Calculated properties

GGA-PBEsol predicts that Ba$_{3}$GeSn$_{2}$O$_{9}$ (P$\bar{3}$m1) has an enthalpy of formation of -2.3 eV atom⁻¹.

r²SCAN gives RbBa2TaO5 (Immm) (-0.8% biaxial strain in the (010) plane) (remark: without LO-TO splitting) a top zone-centre optical mode of 686 cm^-1.

HSE gives HgLaScCd (F$\bar{4}$3m) a frequency of the lowest Γ-point optical mode (negative values denote imaginary frequencies) of 64.76 cm^-1.

GGA-PBEsol gives zinc-blende SiGe ((111) biaxial strain, ε = +3.6%) a frequency of the lowest Γ-point optical mode (negative values denote imaginary frequencies) of 374.3 cm^-1, a mean phonon thermal conductivity κ$_{ph}$ at a temperature of 300 K of 82.69 W/(m·K), a κ$_{L}$ (⊥ c, 300 K) of 81.58 W/(m·K), a c-axis κ$_{lat}$ at room temperature of 84.90 W/(m·K) and a Tr(κ$_{L}$)/3 at room temperature with zero isotopic mass variance of 116.7 W/(m·K).

r²SCAN gives Al$_{3}$InSe$_{4}$ (Pm$\bar{3}$m) (remark: doubtful) a density of electronic states g(E) within roughly 0.2 eV on either side of the Fermi level of 0.466 states/eV per atom.

PBE0 gives SbScSeSTe (Cm) a theoretical VBM–CBM gap of 1.7 eV.

LAK predicts that MgTiRhIn (F-43m) (remark: doubtful) has a direction-averaged hole mass m$_{h}$ (harmonic mean) of 0.885 m0.

r²SCAN gives Sr$_{2}$AuAs (Fm$\bar{3}$m) a frequency of the lowest Γ-point optical mode (negative values denote imaginary frequencies) of 63.87 cm^-1.

vdW-DF3-opt2 gives In$_{5}$Ga$_{2}$As$_{3}$Bi$_{4}$ (R3m) a theoretical VBM–CBM gap of 0.0 eV.

HISS+SOC predicts that In$_{2}$GaAlSb$_{4}$ (I$\bar{4}$) has a theoretical VBM–CBM gap of 0.9 eV.

r²SCAN+SOC gives Hf2CO (P4/mmm) a density of electronic states g(E) within roughly 0.2 eV on either side of the Fermi level of 0.320 states/eV per atom.

mBEEF predicts that Ca2BiSbO6 (R-3) has a theoretical VBM–CBM gap of 2.8 eV.

MACE-MPA-0+D3(BJ) (machine-learned potential) predicts that In$_{2}$SeS (Cm) (uniaxially strained by +1% along [010]) has an atomic volume of 25 Å^3/atom.

HSE gives NaMgSb (P4/nmm) a theoretical smallest valence-to-conduction band gap at the same k-point of 1.714 eV.

PET-OMAD-S (machine-learned potential) predicts that Zr$_{2}$Ta$_{2}$SiGe (Imma) ((001)-plane biaxial strain: +2%, cell clamped out of plane) has a frequency of the lowest Γ-point optical mode (negative values denote imaginary frequencies) of 51.04 cm^-1.

HISS predicts that Ga$_{2}$PSb (P3m1) (uniaxially strained by -1% along [1$\bar{1}$00]) (remark: doubtful) has a theoretical VBM–CBM gap of 0.2 eV.